First-principles data

crystal, case, method, remark, result
Be-doped rock-salt MgO (2 Be replacing Mg in 16 formula units), "one quasi-random cell, (111) film at -2% biaxial strain, space group P1, pseudocubic axes a ≤ b ≤ c, single domain at 0 K and fixed strain", r2SCAN+rVV10 with PBEsol's Born charges and ε∞, "not checked against measurements; r2SCAN+rVV10 misses the rise in permittivity seen in real (Be,Mg)O films", "secant permittivity along the film normal between ±1 MV/cm 9.21; electric-field-induced polarisation normal to the film plane at 1 MV/cm 0.73 μC cm⁻²; stored energy density U (E = 1 MV/cm, out of plane) 0.36 J/cm³"
perovskite SrTiO3 with 1 Y for Ti and 1 interstitial H in 4 formula units, "lowest arrangement found, stress-free, space group P1, pseudocubic axes a ≤ b ≤ c, single domain at 0 K and fixed strain", DFT (PBEsol), "the same calculation in r2SCAN+rVV10 missed its lab check; the cell is polar, so this may be a frozen ferroelectric's response; omits the quantum motion that keeps real SrTiO3 non-polar", effective dielectric constant along the a axis over a ±1 MV/cm field range 76.6; ΔPa at E = 1 MV/cm (stiffer polarity) 5.91 μC cm⁻²; volumetric energy density on charging to 1 MV cm⁻¹ in the dielectrically stiffer sense along a 2.78 J/cm³; change in a-axis polarization from 0 to 1 MV/cm for the field polarity with the larger response 7.48 μC cm⁻²; capacitive energy density at an a-axis electric field of 1 MV/cm with the softer polarity 3.75 J/cm³
Sr-doped rutile TiO2 with 1 Sr replacing Ti and 1 O vacancy per 16 formula units, "lowest-energy configuration found, relaxed at zero stress, space group Cm, ideal rutile axes a ≤ b, single domain, clamped, 0 K", DFT-LDA, "the same calculation in r2SCAN+rVV10 missed its lab check; the rutile cell is partly reconstructed; the rutile cell can't hold a distortion that may lower it; the cell is polar, so this may be a frozen ferroelectric's response; undoped rutile TiO2 comes out much too soft", dielectric constant along c between fields of ±1 MV/cm 189; induced polarization at 1 MV/cm in the stiffer direction along the c axis 12.85 μC cm⁻²; volumetric energy density stored at a c-axis bias of 1 MV/cm of the stiffer polarity 5.80 J/cm³; electric polarisation induced by a 1 MV/cm field in the more polarisable sense of the c axis 20.47 μC cm⁻²; energy storage density at 1 MV/cm in the softer direction along the c axis 8.99 J/cm³
rutile TiO2 with 1 Al for Ti and 1 F for O in 8 formula units, "lowest arrangement found, (101) film clamped to the lattice of RuO2, space group P1, the ideal rutile cell's axes, single domain at 0 K and fixed strain", r2SCAN+rVV10 with PBEsol's Born charges and ε∞, this method missed its lab check; for one orientation of the dopants; undoped rutile TiO2 comes out much too soft, "secant permittivity along the film normal between ±1 MV/cm 92.9; field-induced polarization perpendicular to the film at 1 MV/cm, for the stiffer field polarity 8.13 μC cm⁻²; electrostatic energy density stored at 1 MV/cm in the dielectrically stiffer direction along the film normal 4.00 J/cm³"